[rev-vdW-DF2] AuZn4Ga (space group P4/mmm), Ge substituting for Ga, 1 in 4: DOS near EF (about ±0.4 eV) = 0.250 states/eV per atom
[r2SCAN+D3(BJ)] TaSn2S3Se3 (space group P3m1), neutral antisite S on the Se sublattice (site 1 of 3), 36-atom simulation cell: DOS near EF (about ±0.4 eV) = 0.233 states/eV per atom
[r²SCAN] Mg5Ta3N8 (space group R-3m), neutral Mg-on-Ta antisite, 32-atom cell: DOS near EF (about ±0.4 eV) = 0.179 states/eV per atom
[HSE06] TaNbMoAl9 (space group Cm): DOS near EF (about ±0.4 eV) = 0.118 states/eV per atom, spin polarization ratio near the Fermi energy = 12.14 %, maximum local spin moment = 0.561 Bohr magnetons
[r²SCAN] VMoP2 (space group P-3m1), neutral antisite P on the Mo sublattice, 36-atom simulation cell: DOS near EF (about ±0.4 eV) = 0.480 states/eV per atom
[PBEsol] Sc2Pd2Sn (space group P4/mbm), substitutional Sb on the Sn site, substituted fraction x = 1/6: DOS near EF (about ±0.4 eV) = 0.560 states/eV per atom
[r²SCAN] Pd3AgCu2 (space group P4/mmm), neutral H interstitial, 24-atom cell: DOS near EF (about ±0.4 eV) = 0.751 states/eV per atom
[BEEF-vdW] Ti3Cu4Ge2 (space group P31m), neutral antisite Cu on the Ti sublattice, 27-atom simulation cell: DOS near EF (about ±0.4 eV) = 0.584 states/eV per atom
[PBEsol] GeSi8C (space group Imm2): DOS near EF (about ±0.4 eV) = 0.084 states/eV per atom
[r²SCAN] Mg3Rh2PdIn3 (space group P-62m), substitutional Ag on the Rh site, substituted fraction x = 1/6: DOS near EF (about ±0.4 eV) = 0.412 states/eV per atom
[rev-vdW-DF2] ordered PtS0.25Se1.25Te0.5 (space group P1), neutral Se self-interstitial, 24-atom simulation cell: DOS near EF (about ±0.4 eV) = 0.287 states/eV per atom
[LAK] MgSc2Sn2 (space group P4/mbm): DOS near EF (about ±0.4 eV) = 0.460 states/eV per atom
[HSE12s] La3Cu (space group Imm2), neutral vacant Cu site, 36-atom simulation cell: DOS near EF (about ±0.4 eV) = 0.950 states/eV per atom
[r²SCAN] ordered Co2Si0.25Ge0.75 (space group Pm): DOS near EF (about ±0.4 eV) = 0.742 states/eV per atom, spin polarization ratio near the Fermi energy = -41.99 %, maximum local spin moment = 1.190 Bohr magnetons
[r²SCAN] V5As3 (space group C2/c): DOS near EF (about ±0.4 eV) = 0.702 states/eV per atom
[MGGAC] NbPdGe (space group P-62m), neutral antisite Nb on the Pd sublattice, 27-atom simulation cell: DOS near EF (about ±0.4 eV) = 0.601 states/eV per atom